## cubic Pt (space group Fm-3m), (111)-oriented surface, film thickness 11.5 Å
PBE results
E_surf: 1.50 J m⁻²
observed: Pt (Fm-3m): mean surface energy 2.28 J/m² (polycrystal)

## tetragonal ZrTa2C3 (space group I4/mmm), (001)-oriented surface, film thickness 20.3 Å
MACE-MPA-0 (machine-learned potential) results
E_surf: 2.10 J m⁻²

## monoclinic W3Ge2Si4 (space group C2/m), (010)-oriented surface, film thickness 6.8 Å
SCAN results
remark: doubtful: it includes the strain energy of another functional's geometry
E_surf: 2.31 J m⁻²

## petříčekite (CuSe2), (100)-oriented surface, film thickness 12.4 Å
PBEsol results
E_surf: 0.53 J m⁻²